* Sr₄Nb₅O₁₅ in C2/m: DFT (r2SCAN) magnetic moment per atom 0.0 μ_B/atom
* Sr₄PbO₆ in R3̄c: hybrid DFT (HSE06) theoretical electronic band gap 3.5 eV
* TaNb₂Ni₉ in I4/mmm: DFT (r2SCAN) G 99 GPa, Young's modulus of elasticity 260 GPa
* Mn₂CoGa (011) surface in Imm2: DFT (r2SCAN) surface energy 2.0 J/m²